Q: What does DFT-r2SCAN give for a Zn atom (bonded to 4 O; 2.98 Å from the defect) at an O vacancy holding one H (charge +1; as H on metal; the missing O was bonded to 1 In, 2 Ga and 1 Zn; nearest metals Ga at 1.8 Å, In at 2.0 Å, Ga at 2.6 Å, Zn at 3.1 Å and Ga at 3.2 Å) in a-InGaZnO (In:Ga:Zn = 3:2:1) (remark: not checked against measurements; a learned potential made the glass; without the cell's charged background, about 0.2 eV higher per unit of positive charge; with the core hole its sign may differ)?
A: The initial-state Zn 1s binding-energy shift (relative to its element's mean in the defect-free film) is 0.26 eV and the initial-state Zn 1s binding-energy shift (relative to the same atom without the defect) is 0.31 eV.

Task: estimate the DFT-r2SCAN result for a Zn atom (bonded to 4 O; to 5 O without the defect; 2.57 Å from the defect) at an O vacancy with one H 3.0 Å away (charge -1; as H on metal; the missing O was bonded to 2 Ga and 1 Zn; the metals nearest to the vacant site are Zn at 1.8 Å, In at 2.0 Å, In at 2.5 Å, Ga at 3.3 Å and Ga at 3.5 Å) in a-InGaZnO (In:Ga:Zn = 2:3:1) (remark: not checked against measurements; a learned potential made the glass; metals trap two of the electrons, and in HSE06 such forms are almost never as stable as charge +1; includes a lasting rearrangement of the glass; without the cell's charged background, about 0.2 eV higher per unit of positive charge; with the core hole its sign may differ).
Answer: initial-state Zn 1s binding-energy shift (relative to its element's mean in the defect-free film) 0.49 eV and initial-state Zn 1s binding-energy shift (relative to the same atom without the defect) 0.44 eV

Task: estimate the DFT-r2SCAN result for a Zn atom (bonded to 4 O; 2.42 Å from the defect) at interstitial H (charge +1; as a hydroxyl; nearest metals Zn at 2.2 Å, Ga at 2.3 Å, Zn at 2.4 Å, Zn at 2.6 Å and Ga at 2.6 Å) in a-GaZnO (Ga:Zn = 1:1) (remark: not checked against measurements; a learned potential made the glass; without the cell's charged background, about 0.2 eV higher per unit of positive charge; with the core hole its sign may differ).
Answer: initial-state Zn 1s binding-energy shift (relative to its element's mean in the defect-free film) -0.07 eV and initial-state Zn 1s binding-energy shift (relative to the same atom without the defect) -0.09 eV

Task: estimate the DFT-r2SCAN result for a Zn atom (bonded to 4 O; 3.31 Å from the defect) at an O vacancy with one H 2.9 Å away (charge -1; as H on metal; the missing O was bonded to 1 In and 3 Zn; the metals nearest to the vacant site are Zn at 1.5 Å, Zn at 1.6 Å, Zn at 1.9 Å, In at 2.7 Å and In at 2.9 Å) in a-InZnO (In:Zn = 1:2) (remark: not checked against measurements; a learned potential made the glass; metals trap two of the electrons, and in HSE06 such forms are almost never as stable as charge +1; without the cell's charged background, about 0.2 eV higher per unit of positive charge; with the core hole its sign may differ).
Answer: initial-state Zn 1s binding-energy shift (relative to its element's mean in the defect-free film) -0.02 eV and initial-state Zn 1s binding-energy shift (relative to the same atom without the defect) 0.17 eV

Q: What does DFT-r2SCAN give for a Zn atom (bonded to 4 O; 2.74 Å from the defect) at an O vacancy holding one H (charge +1; as H on metal; the missing O was bonded to 4 Zn; nearest metals Zn at 1.8 Å, Zn at 1.9 Å, Zn at 2.6 Å, Zn at 2.7 Å and Zn at 3.1 Å) in a-GaZnO (Ga:Zn = 1:5) (remark: not checked against measurements; a learned potential made the glass; without the cell's charged background, about 0.2 eV higher per unit of positive charge; with the core hole its sign may differ)?
A: The initial-state Zn 1s binding-energy shift (relative to its element's mean in the defect-free film) is 0.31 eV and the initial-state Zn 1s binding-energy shift (relative to the same atom without the defect) is 0.27 eV.

Q: What does DFT-r2SCAN give for a Zn atom (bonded to 5 O; to 4 O without the defect; 3.00 Å from the defect) at an O vacancy (charge +2; the missing O was bonded to 4 Zn; nearest metals Zn at 1.9 Å, Zn at 2.1 Å, Zn at 2.4 Å, Zn at 3.0 Å and Zn at 3.3 Å) in a-GaZnO (Ga:Zn = 1:2) (remark: not checked against measurements; a learned potential made the glass; without the cell's charged background, about 0.2 eV higher per unit of positive charge; with the core hole its sign may differ)?
A: The initial-state Zn 1s binding-energy shift (relative to its element's mean in the defect-free film) is 0.33 eV and the initial-state Zn 1s binding-energy shift (relative to the same atom without the defect) is -0.21 eV.

Task: estimate the DFT-r2SCAN result for a Zn atom (bonded to 4 O; 3.64 Å from the defect) at interstitial H (charge -1; as a hydroxyl; nearest metals Ga at 2.3 Å, Ga at 2.3 Å, Zn at 3.0 Å, Ga at 3.0 Å and Ga at 3.1 Å) in amorphous Ga-Zn oxide (Ga:Zn = 5:1) (remark: not checked against measurements; a learned potential made the glass; the structure isn't a minimum in HSE06; metals trap two of the electrons; without the cell's charged background, about 0.2 eV higher per unit of positive charge; with the core hole its sign may differ).
Answer: initial-state Zn 1s binding-energy shift (relative to its element's mean in the defect-free film) 0.40 eV and initial-state Zn 1s binding-energy shift (relative to the same atom without the defect) 0.13 eV

Q: What does DFT-r2SCAN give for a Zn atom (bonded to 3 O and 1 H; to 4 O without the defect; 1.76 Å from the defect) at an O vacancy holding two H (charge 0; as two H on metals; the missing O was bonded to 1 Ga and 3 Zn; nearest metals Ga at 1.6 Å, Zn at 2.1 Å, Zn at 2.2 Å, Zn at 2.7 Å and Zn at 3.4 Å) in a-InGaZnO (In:Ga:Zn = 1:3:6) (remark: not checked against measurements; a learned potential made the glass; with the core hole its sign may differ)?
A: The initial-state Zn 1s binding-energy shift (relative to its element's mean in the defect-free film) is 0.68 eV and the initial-state Zn 1s binding-energy shift (relative to the same atom without the defect) is 0.65 eV.

Task: estimate the DFT-r2SCAN result for a Zn atom (bonded to 4 O; 3.37 Å from the defect) at interstitial H (charge -1; as a hydroxyl; nearest metals Zn at 2.4 Å, Zn at 2.5 Å, Zn at 2.6 Å, Zn at 2.8 Å and In at 3.3 Å) in amorphous In-Zn oxide (In:Zn = 1:1) (remark: not checked against measurements; a learned potential made the glass; it may ionize in a larger cell; metals trap two of the electrons, and in HSE06 such forms are almost never as stable as charge +1; without the cell's charged background, about 0.2 eV higher per unit of positive charge; with the core hole its sign may differ).
Answer: initial-state Zn 1s binding-energy shift (relative to its element's mean in the defect-free film) 0.03 eV and initial-state Zn 1s binding-energy shift (relative to the same atom without the defect) -0.03 eV

Task: estimate the DFT-r2SCAN result for a Zn atom (bonded to 4 O; 3.13 Å from the defect) at an O vacancy holding one H (charge +1; as H on metal; the missing O was bonded to 2 Ga and 2 Zn; nearest metals Ga at 1.8 Å, Ga at 1.9 Å, Zn at 2.5 Å, Zn at 2.7 Å and Zn at 3.3 Å) in a-InGaZnO (In:Ga:Zn = 1:1:4) (remark: not checked against measurements; a learned potential made the glass; includes a lasting rearrangement of the glass; without the cell's charged background, about 0.2 eV higher per unit of positive charge; with the core hole its sign may differ).
Answer: initial-state Zn 1s binding-energy shift (relative to its element's mean in the defect-free film) 0.64 eV and initial-state Zn 1s binding-energy shift (relative to the same atom without the defect) 0.22 eV

Task: estimate the DFT-r2SCAN result for a Zn atom (bonded to 4 O; 3.17 Å from the defect) at an O vacancy holding one H (charge -1; as H on metal; the missing O was bonded to 1 In and 2 Zn; nearest metals Zn at 1.8 Å, Zn at 2.0 Å, In at 2.1 Å, In at 3.3 Å and Ga at 3.4 Å) in a-InGaZnO (In:Ga:Zn = 3:1:2) (remark: not checked against measurements; a learned potential made the glass; it may ionize in a larger cell; metals trap two of the electrons, and in HSE06 such forms are almost never as stable as charge +1; without the cell's charged background, about 0.2 eV higher per unit of positive charge; with the core hole its sign may differ).
Answer: initial-state Zn 1s binding-energy shift (relative to its element's mean in the defect-free film) 0.07 eV and initial-state Zn 1s binding-energy shift (relative to the same atom without the defect) 0.03 eV

Q: What does DFT-r2SCAN give for a Zn atom (bonded to 5 O; 2.56 Å from the defect) at interstitial H (charge +1; as a hydroxyl; nearest metals In at 2.4 Å, Zn at 2.4 Å, Zn at 2.5 Å, Zn at 2.6 Å and Zn at 2.7 Å) in a-InGaZnO (In:Ga:Zn = 2:1:3) (remark: not checked against measurements; a learned potential made the glass; without the cell's charged background, about 0.2 eV higher per unit of positive charge; with the core hole its sign may differ)?
A: The initial-state Zn 1s binding-energy shift (relative to its element's mean in the defect-free film) is -0.48 eV and the initial-state Zn 1s binding-energy shift (relative to the same atom without the defect) is 0.09 eV.

Task: estimate the DFT-r2SCAN result for a Zn atom (neighbours O at 1.93, 2.02, 2.04 and 2.25 Å; H at 1.82 Å; nearest metal In at 2.80 Å; 1.82 Å from the defect) at an O vacancy with one H 2.2 Å away (charge -1; as H on metal; the missing O was bonded to 1 In, 1 Ga and 2 Zn; the metals nearest to the vacant site are Ga at 1.7 Å, Zn at 1.8 Å, Zn at 2.3 Å, In at 2.4 Å and Zn at 2.9 Å) in a-InGaZnO4 model prepared by cooling at 3 K/ps (remark: not checked against measurements; a learned potential made the glass; metals trap two of the electrons, and in HSE06 such forms are almost never as stable as charge +1; without the cell's charged background, about 0.2 eV higher per unit of positive charge; with the core hole its sign may differ).
Answer: initial-state Zn 1s binding-energy shift (relative to its element's mean in the defect-free film) 0.27 eV and initial-state Zn 1s binding-energy shift (relative to the same atom without the defect) 0.13 eV

Task: estimate the DFT-r2SCAN result for a Zn atom (bonded to 4 O; 3.43 Å from the defect) at an O vacancy holding one H (charge -1; as H on metal; the missing O was bonded to 2 In and 2 Zn; nearest metals Zn at 1.9 Å, In at 1.9 Å, Zn at 2.1 Å, In at 2.4 Å and Zn at 2.7 Å) in a-InZnO (In:Zn = 1:3) (remark: not checked against measurements; a learned potential made the glass; it may ionize in a larger cell; metals trap two of the electrons, and in HSE06 such forms are almost never as stable as charge +1; without the cell's charged background, about 0.2 eV higher per unit of positive charge; with the core hole its sign may differ).
Answer: initial-state Zn 1s binding-energy shift (relative to its element's mean in the defect-free film) 0.05 eV and initial-state Zn 1s binding-energy shift (relative to the same atom without the defect) -0.04 eV

Task: estimate the DFT-r2SCAN result for a Zn atom (bonded to 4 O; 3.31 Å from the defect) at an O vacancy with one H 4.8 Å away (charge -1; as H on metal; the missing O was bonded to 1 In and 2 Zn; the metals nearest to the vacant site are In at 1.4 Å, Zn at 2.0 Å, Zn at 2.5 Å, Zn at 3.1 Å and Zn at 3.3 Å) in a-InGaZnO (In:Ga:Zn = 1:1:2) (remark: not checked against measurements; a learned potential made the glass; metals trap two of the electrons, and in HSE06 such forms are almost never as stable as charge +1; without the cell's charged background, about 0.2 eV higher per unit of positive charge; with the core hole its sign may differ).
Answer: initial-state Zn 1s binding-energy shift (relative to its element's mean in the defect-free film) 0.23 eV and initial-state Zn 1s binding-energy shift (relative to the same atom without the defect) 0.03 eV

Q: What does DFT-r2SCAN give for a Zn atom (bonded to 4 O; 3.78 Å from the defect) at an O vacancy holding one H (charge +1; as H on metal; the missing O was bonded to 3 In; nearest metals In at 1.7 Å, In at 2.0 Å, In at 3.3 Å, Zn at 3.5 Å and In at 3.6 Å) in a-InZnO (In:Zn = 2:1) (remark: not checked against measurements; a learned potential made the glass; includes a lasting rearrangement of the glass; without the cell's charged background, about 0.2 eV higher per unit of positive charge; with the core hole its sign may differ)?
A: The initial-state Zn 1s binding-energy shift (relative to its element's mean in the defect-free film) is 0.30 eV and the initial-state Zn 1s binding-energy shift (relative to the same atom without the defect) is 0.02 eV.